With r²SCAN+rVV10, we obtain for the band of the antisymmetric Si-C stretch of CH3 bonded to Si (mixed with the rock of CH3 bonded to Si; one mode per cell) at the reacting site after the step N-H* + SiMe3(NMe2) → N-SiMe3* + HNMe2 on AlN(10-10) surface with each top-layer Al capped by one NH2 and each top-layer N by one H (0.9 nm² per periodic cell) (remark: not checked against measurements; the product may have lower forms) a surface-normal component of the infrared intensity per cell of 0.6 km/mol.